First-principles data

We ran r2SCAN meta-GGA on In2SeS (R3m) and found that its V/N is 29.1 Å3/atom.

We ran r2SCAN+U on SrLaFeTiO6 (F-43m) and found that its V/N is 12.1 Å3/atom.

When AgAuF8 (P-1) is calculated with DFT (PBE), the V/N is 16.1 Å3/atom.

When NaCu2SbS4 (I-42m) is calculated with HSE06 hybrid DFT, the V/N is 22.0 Å3/atom.